Formula	System	Functional	Remark	Surface energy (mean of both faces, relative to the crystal and free O2 at 0 K) [J/m²]	Energy relative to the bulk monoclinic (P21/c) phase and free O2 at 0 K [meV per cation]	Energy change from the bare film (per O added as a peroxide, taking up O2, negative if favorable) [eV]	Energy above the lowest structure found for this film [meV per cation]	Magnitude of the difference between its faces' vacuum levels [eV]	Change in ionisation energy from the bare film (from the bulk band edge, mean of both faces) [eV]
isolated slab with 6 metal-atom layers built from bulk P42/nmc HfO2 in the (001) orientation	atomic oxygen chemisorbed as peroxide, 1 per side in each 25 Å² surface cell, axes of the 3.6 × 3.6 × 5.2 Å cell	r2SCAN+rVV10	not checked against measurements; it may have no barrier to the lower form; only metastable	1.75	589.4	-0.046	27	0.11	-0.07